We ran r²SCAN shifted to the HSE06 gap on rhombohedral Ba₄IrO₆ in R3̄c and found that its long-wavelength refractive index is 2.22, its electronic contribution to the dielectric constant is 4.91, its RI at 589 nm is 1.97, its optical birefringence (λ → ∞) is 0.113, its birefringence at 589 nm is 0.305 and its direct-transition absorption onset at α = 1 × 10⁴ cm⁻¹ is 1.57 eV.
We ran r²SCAN shifted to the HSE06 gap on orthorhombic Rb₂CrO₄ in Pnma and found that its long-wavelength refractive index is 1.81, its electronic contribution to the dielectric constant is 3.28, its RI at 589 nm is 1.86, its optical birefringence (λ → ∞) is 0.013, its birefringence at 589 nm is 0.014 and its constringence is 22. When it is measured, the refractive index is 1.71 (orthorhombic, at 589 nm).
When orthorhombic BaIn₂O₄ in Pnma is calculated with r²SCAN shifted to the HSE06 gap, the long-wavelength refractive index is 2.03, the electronic contribution to the dielectric constant is 4.10, the RI at 589 nm is 2.08, the optical birefringence (λ → ∞) is 0.043, the birefringence at 589 nm is 0.045 and the constringence is 27.
We ran r²SCAN+U shifted to the HSE06 gap on rhombohedral CaMn₂ZrO₆ in R3 and found that its long-wavelength refractive index is 2.59, its electronic contribution to the dielectric constant is 6.72, its RI at 589 nm is 2.99, its optical birefringence (λ → ∞) is 0.084, its birefringence at 589 nm is 0.944 and its direct-transition absorption onset at α = 1 × 10⁴ cm⁻¹ is 1.79 eV.
When monoclinic CsKSnS₃ in C2/m is calculated with r²SCAN+rVV10 shifted to the HSE06 gap, the long-wavelength refractive index is 1.99, the electronic contribution to the dielectric constant is 3.95, the RI at 589 nm is 2.07, the optical birefringence (λ → ∞) is 0.105, the birefringence at 589 nm is 0.120 and the constringence is 17.
When triclinic V₇(PO₄)₆ in P1̄ is calculated with r²SCAN+U shifted to the HSE06 gap, the long-wavelength refractive index is 2.05, the electronic contribution to the dielectric constant is 4.21, the RI at 589 nm is 1.50, the optical birefringence (λ → ∞) is 0.411, the birefringence at 589 nm is 0.587 and the direct-transition absorption onset at α = 1 × 10⁴ cm⁻¹ is 1.30 eV.
We ran r²SCAN+rVV10 shifted to the HSE06 gap on orthorhombic Na₂BeBr₄ in Pnma and found that its long-wavelength refractive index is 1.70, its electronic contribution to the dielectric constant is 2.90, its RI at 589 nm is 1.73, its optical birefringence (λ → ∞) is 0.007, its birefringence at 589 nm is 0.008 and its constringence is 40.
When triclinic CeSe₄Cl₆ in P1̄ is calculated with r²SCAN+rVV10 shifted to the HSE06 gap, the long-wavelength refractive index is 2.36, the electronic contribution to the dielectric constant is 5.59, the RI at 589 nm is 2.88, the optical birefringence (λ → ∞) is 0.625, the birefringence at 589 nm is 1.095 and the direct-transition absorption onset at α = 1 × 10⁴ cm⁻¹ is 2.35 eV.
We ran r²SCAN shifted to the HSE06 gap on triclinic Rb₂Na₄P₆O₁₈·6H₂O in P1̄ and found that its long-wavelength refractive index is 1.50, its electronic contribution to the dielectric constant is 2.24, its RI at 589 nm is 1.51, its optical birefringence (λ → ∞) is 0.034, its birefringence at 589 nm is 0.034 and its constringence is 83.
When trigonal CsCaErBr₆ in P312 is calculated with r²SCAN+rVV10 shifted to the HSE06 gap, the long-wavelength refractive index is 1.69, the electronic contribution to the dielectric constant is 2.86, the RI at 589 nm is 1.72, the optical birefringence (λ → ∞) is 0.003, the birefringence at 589 nm is 0.003 and the constringence is 34.
When C20H18B2N2O12 in P-1 is calculated with r²SCAN+rVV10 shifted to the HSE06 gap, the long-wavelength refractive index is 1.75, the electronic contribution to the dielectric constant is 3.07, the RI at 589 nm is 1.80, the optical birefringence (λ → ∞) is 0.427, the birefringence at 589 nm is 0.474 and the constringence is 23.
When orthorhombic Na₄Ag₂AsP in Amm2 is calculated with r²SCAN shifted to the HSE06 gap, the long-wavelength refractive index is 3.03, the electronic contribution to the dielectric constant is 9.21, the RI at 589 nm is 3.25, the optical birefringence (λ → ∞) is 0.766, the birefringence at 589 nm is 1.099 and the direct-transition absorption onset at α = 1 × 10⁴ cm⁻¹ is 1.59 eV.